Simulation summary

| Formula | System | Method | Remark | Excess activation energy of vacancy-mediated hopping over Mo's own (hop barrier difference less vacancy binding) [eV] |
|---|---|---|---|---|
| Na at an Mo site in a-MoN | mean over sites | r2SCAN meta-GGA | not checked against measurements; a learned potential made the glass; some hops end in hardly any well; only 1 site gave a value; sites were chosen for an easy hop of the host's atom | -1.93 |